Calculated properties

Within scalar-relativistic CCSD(T), a pair of neutral Cl and Mo atoms in vacuum (lowest electronic state found, relative to the separated-atom limit) (remark: not checked against measurements) is found to have an energy relative to the separated atoms at R = 1.3 Å of 30.28 eV, an energy relative to the separated atoms at R = 1.4 Å of 18.87 eV, an energy relative to the separated atoms at R = 1.5 Å of 11.14 eV, an energy relative to the separated atoms at R = 1.6 Å of 5.947 eV, an energy relative to the separated atoms at R = 1.8 Å of -0.206 eV and an energy relative to the separated atoms at R = 2 Å of -2.813 eV.
Si-substitutional W in freestanding ML WSi$_{2}$N$_{4}$ was studied in rev-vdW-DF2 (remark: such values missed their lab check), where its trap level E$_{t}$ − E$_{v}$ (+1/0) equals 0.28 eV, its trap depth E$_{c}$ − E$_{t}$ (+1/0) equals 1.80 eV, its ε(+1/0) − E$_{vac}$ equals -5.06 eV, its trap level E$_{t}$ − E$_{v}$ (0/−1) equals 1.83 eV, its trap depth E$_{c}$ − E$_{t}$ (0/−1) equals 0.25 eV and its ε(0/-1) − E$_{vac}$ equals -3.51 eV.
An O atom (bonded to 2 In and 1 Zn at 1.97 to 2.09 Å) in amorphous InGaZnO4 of low density (5.53 g/cm³) (defect-free, quenched sample 7) was studied in HSE06 on r2SCAN geometries (remark: such values missed their lab check; a learned potential made the glass), where its ¹⁷O quadrupole coupling C_Q (eQV_zz/h) equals 5.24 MHz.
Mg-doped layered hexagonal ZnO (66.7% of cation sites, layers held flat) (in-plane cell vectors of the wurtzite phase's (0001) plane scaled by +2% biaxial strain, one special quasi-random Mg$_{32}$Zn$_{16}$O$_{48}$ cell) was studied in r²SCAN (remark: the same calculation in HSE06 missed its lab check), where its calculated energy gap (counting any defect levels) equals 2.94 eV.
the reactant complex of the gas-phase protolysis MoF6 + (CH3)2NNH2 → Mo(CH3N(CH3)NH)F5 + HF (singlet) was studied in ωB97X-D3(BJ), where its d(Mo–F) for the bond broken by the reaction equals 1.86 Å, its Mayer bond index of the Mo-F bond that the reaction cleaves equals 0.89, its d(H–N) for the bond broken by the reaction equals 1.02 Å, its Mayer bond index of the H-N bond that the reaction cleaves equals 0.98, its d(Mo–N) for the bond formed by the reaction equals 2.41 Å and its MBO of the Mo–N bond that forms in the reaction equals 0.58.
Within ωB97M-V/SMD//B3LYP-D4, the second intermediate in the aqueous cleavage of the Si-N bond of Si(NHSiH3)(NH2)2-NHSiH3 (a cluster model of silicon nitride) by water (3 further explicit waters, in pure water, associative path; at this point: adduct) is found to have a Wiberg bond order between the central Si and the leaving N of 0.42, an intrinsic atomic orbital (IAO) charge on the Si center of 1.73 e, an IAO charge q(N) of the leaving atom of -0.94 e and a Wiberg index of the Si–O bond just formed of 0.77.
Paired Zr and Al vacancies in ZrAl in Cmcm, no. 63 was studied in RPBE (remark: not checked against measurements), where its E$_{b}$ (Al vacancy and Zr vacancy, energy cost of separating the pair) equals 0.69 eV.
An interstitial Sn atom in HfO$_{2}$ in Pca2$_{1}$, no. 29 (at the energy minimum of the migration path) was studied in HSE (remark: a rival form or path lies close; not checked against measurements), where its P$_{min}$ (q = 0), lowest principal value of the elastic dipole tensor P$_{ij}$ (P > 0 for expansion) equals 37.1 eV, its second-largest principal component of the elastic dipole tensor for charge state 0 (positive if the defect expands the lattice) equals 40.1 eV and its largest eigenvalue of the defect force-dipole tensor at charge 0 (positive when the defect expands the lattice) equals 44.1 eV.
Within r²SCAN, an O atom (bonded to 4 Zn; 3.81 Å from the defect) at an O vacancy (charge 0; the missing O was bonded to 4 Zn; nearest metals Zn at 1.5 Å, Zn at 1.6 Å, Zn at 2.3 Å, Zn at 2.4 Å and Zn at 3.6 Å) in a-Ga-Zn-O (cation ratio Ga:Zn = 1:5) (remark: such values missed their lab check; a learned potential made the glass) is found to have a ¹⁷O quadrupole coupling C_Q (eQV_zz/h) of -3.68 MHz and a quadrupole asymmetry parameter η of 0.33.
a vacancy of S beside a vacancy of S in free-standing monolayer PdS2 (pentagonal) was studied in rev-vdW-DF2, where its q at E$_{F}$ = E$_{VBM}$ + E$_{g}$/2 equals 0.00 e.
A C atom (in C5MoO5; bonded to O and Mo; C-O 1.14 Å, C-Mo 2.00 Å; one of 2 alike) of reacted Mo(CO)6 (split into C5MoO5 (on Ir and O) and CO (on Ir)) on Ir(111)-(2×2) with 0.25 ML of O in fcc sites (0.98 nm⁻² coverage) was studied in RPBE ΔSCF on r2SCAN+rVV10 geometries (remark: its lab check passed, but had no case like this; other products may be lower), where its C 1s core-level binding energy (CLBE, Fermi-level reference, aligned to one measured peak) equals 285.53 eV.
A C dopant on an O site in α-Al$_{2}$O$_{3}$ in R-3c, no. 167 (charge -2, C1 symmetry, local vibrational mode: the highest of 2) was studied in r²SCAN, where its fraction of the mode's kinetic energy localized on the defect's C atom equals 0.81, its normalized kinetic energy distribution (KED) weight in the mode for a neighboring Al atom 1.87 Å away from the defect's C equals 0.06, its normalized kinetic energy distribution (KED) weight in the mode for a neighboring Al atom 1.89 Å away from the defect's C equals 0.03 and its inclination to the c axis of the motion of the carbon atom in the defect equals 45 deg.
The ligand transfer F* + SiCl2(CH3)2 → Cl* + SiFCl(CH3)2, which hands Cl to a top Zr atom (originally bonded to 5 F and 3 O) on ZrO$_{2}$(-111) (monoclinic, fluorinated surface, 18.0 F/nm²) (A = 1.33 nm² per surface cell) was studied in ωB97M-V//r2SCAN+rVV10 (remark: not checked against measurements; the starting site has a lower form; the surface is metastable, as it has a lower form), where its adsorption energy E$_{ads}$ prior to reaction, with negative values for exothermic adsorption equals -0.61 eV, its E(adsorbed products) − E(separated reactants) equals -0.56 eV and its E$_{rxn}$ for the most stable form of the surface found, isolated reactants to isolated products equals -0.06 eV.
the gas-phase dissociation Sn(NEtMe)3⁻ → Sn(NEtMe)2⁻ + NEtMe was studied in ωB97M-V//ωB97X-D3(BJ) (remark: not checked against measurements), where its dissociation energy (T = 0 K) equals 2.63 eV.
Within LAK on r2SCAN geometries, an In atom (neighbours O at 2.12, 2.15, 2.17, 2.17, 2.18 and 2.20 Å; nearest metal In at 3.15 Å; 2.85 Å from the defect) at interstitial H (charge +1; as a hydroxyl; nearest metals In at 2.5 Å, In at 2.6 Å, In at 2.7 Å, In at 2.7 Å and In at 2.7 Å) in non-crystalline In$_{2}$O$_{3}$ (remark: such values missed their lab check, which had only other elements; a learned potential made the glass) is found to have a quadrupole coupling constant C_Q of ¹¹⁵In of -101 MHz and a quadrupole asymmetry parameter η of 0.45.
Within r2SCAN+rVV10, fluorine atom adsorbed on the clean (111) facet of Cu$_{2}$O (adsorbate density 0.81 nm^-2) (remark: the gap nearly closes, so it's sensitive to the cell and method; distant slab atoms move, so it may depend on the cell's size; the surface is metastable, as it has a lower form) is found to have a surface deformation energy of 0.29 eV, an adsorbate-surface interaction energy relative to the deformed fragments of -4.36 eV, an E$_{ads}$,nl (nonlocal dispersion part of the adsorption energy) of -0.07 eV, a change in zero-point vibrational energy on adsorption of 0.05 eV and a highest-frequency harmonic mode of the adsorbate of 572 1/cm.